monoclinic Mo3Nb2 (space group C2/m) by DFT-PBEsol -> elastic Debye temperature 413.6 K; vs measured: Nb0.4Mo0.6 (alloy, bcc, Im-3m): Debye temperature = 429.4 K (calorimetric)
YAlB (space group Cmcm) by DFT-HSE06 -> elastic Debye temperature 463.3 K
CdZn4SSe4 (space group R3m) by DFT-PBEsol -> elastic Debye temperature 259.1 K
orthorhombic Ga3In2BAs6 (space group Pmm2) by DFT-PBEsol -> elastic Debye temperature 305.1 K